DFT results

- the reaction Co(tmeda)Cl2* + AlCl2* → Co(tmeda)Cl* + AlCl3* on Al/Co-terminated CoAl(110), tmeda: tetramethylethylenediamine: harmonic transition-state theory on optB88-vdW//rev-vdW-DF2 (remark: the same calculation in rev-vdW-DF2 missed its lab check on barriers; a lower minimum lies just before the saddle; only an estimate, as no saddle converged) log10 of the forward rate constant in s⁻¹ (200 °C, per site at unit coverages) 13.0, log10 of the forward rate constant in s⁻¹ (300 °C, per site at unit coverages) 13.1, log10 of the forward rate constant in s⁻¹ (400 °C, per site at unit coverages) 13.1
- ZnInGaO4 in R3m, oxygen monovacancy (V_O), ordered configuration, Ga3Zn1-coordinated O site, defect charge +2, 1×10²⁰ defects per cm³, scattering by free carriers not included: PBEsol (partly with r²SCAN force constants) + T-matrix and Boltzmann transport (remark: the same calculation in r2SCAN missed its lab check on dopants that give free carriers; the defect's scattering is probably a little low; the change in the bonds probably reaches beyond the atoms calculated; the real, disordered material conducts heat much less well; a lower structure may have been missed; this charge state may not be the stable one) mean phonon-defect scattering rate (0.5 THz) 0.040 ns⁻¹, mean phonon-defect scattering rate (1 THz) 0.58 ns⁻¹, mean phonon-defect scattering rate (1.5 THz) 2.9 ns⁻¹, mean phonon-defect scattering rate (2 THz) 9.9 ns⁻¹, mean phonon-defect scattering rate (3 THz) 67 ns⁻¹, mean phonon-defect scattering rate (4 THz) 88 ns⁻¹